* (0001) alpha-quartz SiO2 surface (P3221), 9.1 Å thick film: HSE06@PBE computed band gap 5.64 eV [observed: bulk SiO2 (quartz, P3121): band gap = 9.0 eV (approximate)]
* monoclinic ordered CdSe0.25Te0.75 (Cm): PBE mean electron mass 0.05 electron masses
* W2As3 (C2/m), neutral W vacancy (8-fold site), 30-atom cell, As-rich: MACE-MPA-0 (machine-learned potential) defect formation energy 1.12 eV
* tetragonal CsAlO2 (I41/amd), -1% biaxial strain in the (001) plane: PBE computed widest gap near the Fermi level 4.535 eV, computed gap between filled and empty levels 4.535 eV
* (11-20) trigonal Cd2AsCl surface (P3m1), 9.0 Å thick film: MACE-MPA-0 (machine-learned potential) surface energy 0.05 J/m²
* monoclinic LaYCo4Au4As4 (Pm): PBE (remark: doubtful: it includes the strain energy of another functional's geometry) energy of formation -0.31 eV per atom
* tetragonal ZrSi5N8 (I-4), Bi-for-Si substitution (Bi_Si) (site 1 of 2), site fraction 1/10: PBE (remark: doubtful) net spin moment of the cell 0.334 μB, largest spin moment on one atom 0.062 μB
* 2H-WTe2, atomically thin sheet, 1L: optB88-vdW energy of formation 0.12 eV per atom
* NbWS2Se2 (Cm), sheet, 1 layer: PET-OMAD-S (machine-learned potential) (remark: doubtful: it includes the strain energy of another functional's geometry) energy of formation -0.87 eV per atom
* (100) tetragonal Cu2Sb surface (P4/nmm), 10.1 Å thick film: PBE mean distance to the nearest neighbour 2.571 Å, distance between the film's outermost nuclei 8.249 Å, shortest distance between two atoms 2.499 Å
* InAl2P3 (P3m1), (11-20) surface, 4.0 Å film: LDA ionization potential 6.02 eV
* (010) monoclinic ordered Sb2Se1.5Te1.5 surface (C2/m), 8.3 Å thick film: PBEsol surface energy 0.34 J/m²